Compound  Symmetry  Case  Method  Remark  Conduction band minimum below the vacuum level [eV]
ordered Cd0.5Zn0.5O (010)  Cmc2_1  6.3 Å thick film  BEEF-vdW  -  5.2
Cu2SnBr6  R-3  sheet, 4-layer stack  HSE06+D3  -  5.1
ThP2S6 (101)  P4_2/m  11.3 Å thick film  r²SCAN  -  4.2
PbFe2HfO6 (010)  Pmn2_1  11.1 Å thick film  r²SCAN+rVV10  not the ground state  4.8
B5PAs2Sb2  Imm2  (010) surface, 6.9 Å film  HSE  -  4.4
ordered In0.5Ga0.5O (11-20)  R-3m  6.0 Å thick film  HSE  -  4.3
KFeAgF6 (100)  C2  11.8 Å thick film  GGA-PBEsol  doubtful: the cells may be in different spin or electronic states, so their differences needn't come from the stated change  6.6
In3Al2NP4 (010)  Cm  3.9 Å thick film  HSE  -  3.3
CsCdTlCl6 (11-20)  P312  6.8 Å thick film  HISS  -  4.7
LaO2  Immm  (010) surface, 13.2 Å film  HSE12+SOC  -  0.8
MgCd2Se2Te (11-20)  P3m1  8.7 Å thick film  WC  -  3.9
TlO4Br  Pnma  (001) surface, 3.8 Å film  GGA-PBEsol  -  4.2
ordered LiBr0.5I0.5 (010)  Cm  8.6 Å thick film  HISS  -  1.8
KPbP (11-20)  P6_3mc  8.3 Å thick film  GGA-PBEsol  -  2.6
Cd3HgS2Se2 (11-20)  R3m  8.4 Å thick film  GGA-PBEsol  -  4.5
Cs2UBr6 (111)  Fm-3m  6.4 Å thick film  GGA-PBEsol  -  3.9